r2SCAN gives CaGa<sub>6</sub> in P4/mmm, tetragonal a density of 5.483 g/cm³, a mean nearest-neighbor separation of 2.561 Å, a lattice constant a of 4.250 Å, a lattice parameter c of 7.685 Å and a mean bond length between the Ca site and its 16 nearest neighbours of 3.309 Å.
HSE06 gives CoPdPt<sub>2</sub>N in P4/mmm, tetragonal (remark: doubtful) a cell volume per atom of 13.4 Å3/atom.
HISS+SOC predicts that PbSnTeSe in P2<sub>1</sub>/m, monoclinic (+1.2% shear strain between [100] and [010]) has a theoretical electronic band gap of 0.63 eV.
HSE06 gives Nb<sub>4</sub>Ta<sub>3</sub>Mo<sub>2</sub> in P-3m1, trigonal a frequency of the lowest Γ-point optical mode (negative values denote imaginary frequencies) of 74.45 cm-1.
SevenNet-0 (machine-learned potential) predicts that MgCdPbSiPAs3 in P1, #1 has a B<sub>0</sub> of 46 GPa.
r2SCAN+D3(BJ)-ATM+SOC predicts that A15 Nb<sub>3</sub>Si has a density of electronic states g(E) within roughly 0.4 eV on either side of the Fermi level of 1.029 states/eV per atom.
PBEsol+SOC gives YVOSe<sub>2</sub> in C2/m, monoclinic (at 2.5 GPa) a net spin moment of 0.40 μB/atom.
PBEsol predicts that Zn<sub>3</sub>Sn<sub>2</sub>SiP<sub>6</sub> in C2, monoclinic has an E<sub>form</sub> of -0.22 eV per atom.
PBEsol predicts that Ti<sub>3</sub>IrGa<sub>5</sub> in P-62m, hexagonal (remark: without LO-TO splitting) has a top zone-centre optical mode of 264 cm-1.
r2SCAN gives Zr8CuRuRh2 in I4/mmm a frequency of the lowest Γ-point optical mode (negative values denote imaginary frequencies) of 68.47 cm-1.
PET-OMat-S (machine-learned potential) predicts that CdSnZn<sub>2</sub>Te<sub>4</sub> in I-4, tetragonal (+1.5% uniaxial strain along [001], other dimensions held) (remark: without LO-TO splitting) has a top zone-centre optical mode of 155 cm-1.
PBEsol predicts that Y<sub>2</sub>RuCoZn in Imm2, orthorhombic (remark: without LO-TO splitting) has a top zone-centre optical mode of 222 cm-1.
PBEsol gives SrGaAlS<sub>4</sub> in P4/nbm, tetragonal a B<sub>0</sub> of 39 GPa.
SevenNet-l3i5 (machine-learned potential) predicts that Mg<sub>3</sub>Sc<sub>2</sub>Au<sub>2</sub>Zn in P-4m2, tetragonal has an elastic constant C<sub>44</sub> of 34.77 GPa, a VRH Poisson's ratio of 0.387, a longitudinal wave speed c<sub>L</sub> in a polycrystal of 3.837 km s⁻¹, a speed of sound (shear waves, polycrystal) of 1.649 km s⁻¹ and a Debye temperature derived from elastic moduli of 207.9 K.
PBEsol gives TiIrRhGa in F-43m, cubic a theoretical electronic band gap of 0.00 eV.
PBEsol predicts that YAgO<sub>2</sub> in P6<sub>3</sub>/mmc, hexagonal (at 12 GPa) (remark: doubtful: two programs disagree under PBEsol) has a birefringence Δn (n<sub>e</sub> − n<sub>o</sub>) of -0.123.
r2SCAN gives Sn<sub>2</sub>OFI in Cmme, orthorhombic an effective mass of electrons of 0.36 m_e.
r2SCAN gives MoN in P6<sub>3</sub>/mmc, hexagonal (+1.2% biaxial strain in the (11-20) plane) a frequency of the lowest Γ-point optical mode (negative values denote imaginary frequencies) of 104.6 cm-1.
r2SCAN predicts that CaAgBi in F-43m, cubic has an E<sub>form</sub> of -0.63 eV per atom.
r2SCAN predicts that Ta<sub>2</sub>CrRh<sub>9</sub> in P-3m1, trigonal has an E<sub>form</sub> of -0.45 eV per atom.
PBEsol predicts that Mg<sub>4</sub>NbS<sub>5</sub> in I4/m, tetragonal has a Debye temperature derived from elastic moduli of 447.9 K.
PBEsol predicts that MgSnP2 in I-42d (remark: without LO-TO splitting) has a top zone-centre optical mode of 359 cm-1.
HSE06 predicts that MgAgBi in P4/nmm has a frequency of the lowest Γ-point optical mode (negative values denote imaginary frequencies) of 34.24 cm-1.
MACE-MPA-0 (machine-learned potential) predicts that Zr<sub>2</sub>TaVN<sub>4</sub> in P3m1, trigonal has a B<sub>0</sub> of 257 GPa.
r2SCAN+D3(BJ) gives TiAuCl6 in P-1 (remark: without LO-TO splitting) a top zone-centre optical mode of 382 cm-1.
LDA predicts that half-Heusler TiRhBi has a hole effective mass (harmonic mean over directions) of 0.620 m_e, a shear modulus (VRH average) of 45.37 GPa, a Young's modulus E in the Hill approximation of 123.6 GPa, an elastic constant C<sub>11</sub> of 213.1 GPa and an elastic constant C<sub>12</sub> of 117.1 GPa.
HSE06 gives Cd<sub>2</sub>Zn<sub>3</sub>O<sub>5</sub> in Imm2, orthorhombic (remark: doubtful: it includes the strain energy of another functional's geometry) an E<sub>form</sub> of -1.30 eV per atom.
HSE06 gives Sc<sub>3</sub>MgGa<sub>2</sub> in P4/mmm, tetragonal (on the lattice of Sc3ZnGa2) (remark: without LO-TO splitting) a top zone-centre optical mode of 297 cm-1.
r2SCAN gives CuGa<sub>3</sub>As<sub>2</sub>Se<sub>2</sub> in P-4m2, tetragonal (remark: without LO-TO splitting) a top zone-centre optical mode of 279 cm-1.
r2SCAN+rVV10 gives Mn<sub>2</sub>AlGe in I4mm, tetragonal a density of electronic states g(E) within roughly 0.2 eV on either side of the Fermi level of 0.595 states/eV per atom and a Fermi velocity averaged over the Fermi surface of 2.078 10⁵ m/s.
r2SCAN gives Ba<sub>2</sub>AuInO<sub>4</sub> in P4/mmm, tetragonal a theoretical electronic band gap of 2.03 eV.
HSE06 predicts that ScAl<sub>2</sub>N<sub>3</sub> in P-6m2, hexagonal (-1.5% uniaxial strain along [1-100]) has an average lateral strain of 0.541 %.